ZrSn3Se2S6 (space group C2/m, No. 12) by r²SCAN+D3(BJ) -> mh* (harmonic average over directions) 0.563 m_0, ΔE_mix vs. P-3m1 ZrSn3Se8 and P-3m1 ZrSn3S8 8.000 meV per atom
BaSrTiSnO6 (space group I-4, No. 82) by PBE (remark: doubtful) -> mh* (harmonic average over directions) 1.200 m_0
Mg2HfGeO6 (space group Cm) by PBEsol (remark: doubtful) -> mh* (harmonic average over directions) 4.553 m_0
Th4O4SeS3 (space group I4mm, No. 107) by PBEsol -> mh* (harmonic average over directions) 0.386 m_0, Voigt–Reuss–Hill shear modulus 68.16 GPa, polycrystalline Young's modulus (Hill) 176.3 GPa, maximum zone-centre vibrational frequency of the computational cell 505.7 1/cm, ΔE_mix vs. P4/nmm ThOSe and P4/nmm ThOS 8.292 meV per atom, νH 0.294